harmonic transition-state theory on RPBE//rev-vdW-DF2 gives the reaction NH* + O* → OH* + N* on Si-terminated PtSi(011) (axes b < a < c) (remark: the surface itself rearranges; the barrier may be too low, as DFT didn't follow the whole path) a log₁₀(k_1/s⁻¹), forward step, per site with θ = 1 for each adsorbed reactant, T = 200 °C of 2.0, a log₁₀(k_1/s⁻¹), forward step, per site with θ = 1 for each adsorbed reactant, T = 300 °C of 3.9, a log₁₀(k_1/s⁻¹), forward step, per site with θ = 1 for each adsorbed reactant, T = 400 °C of 5.3 and a log10(k_rev/s⁻¹) at 300 °C, per site at unit coverages of 4.0.

harmonic transition-state theory on RPBE//rev-vdW-DF2 predicts that the surface reaction MoO(NH)Cl4(ads) → MoO(NH)Cl3(ads) + Cl(ads) on the Mo/N-terminated (001) plane of β-Mo2N has a log10 k_f(200 °C) in s⁻¹ of 11.7, a log10 k_f(300 °C) in s⁻¹ of 11.9, a log10 k_f(400 °C) in s⁻¹ of 12.0 and a log10(k_rev/s⁻¹) at 300 °C, per site at unit coverages of -14.5.